{"formula": "CH3/MoSi2(110) adlayer (tetragonal, Mo/Si-terminated substrate)", "case": "slab cell with a surface area of 1.25 nm²", "xc": "optB88-vdW//rev-vdW-DF2", "remark": "not checked against measurements", "mean adsorption energy per adsorbate at 0.8 per nm² (negative values mean binding) [eV]": -2.00, "mean adsorption energy per adsorbate at 5.6 per nm² (negative values mean binding) [eV]": -2.02, "mean adsorption energy per adsorbate at 7.2 per nm² (negative values mean binding) [eV]": -1.99}